First-principles data

Calculations on dissociation of adsorbed SiH₂OC(CH₃)(CHC(CH₃)(O)) into acac* and SiH₂* on Ir(111) (acac: acetylacetonate) with RPBE//rev-vdW-DF2 (remark: a pose with a barely broken bond is lower; only an estimate, as no saddle converged; further bonds break past the saddle; the top lies below the separated reactants or products) yield an activation barrier relative to the adsorbed reactant of -0.07 eV.
With RPBE//rev-vdW-DF2, we obtain for the reaction Ru(cymene)* → Ru* + cymene* on Ru(10-11) (cymene: p-cymene) (remark: the path may rise further; only an estimate, as no saddle converged) an activation barrier relative to the adsorbed reactant of 1.55 eV.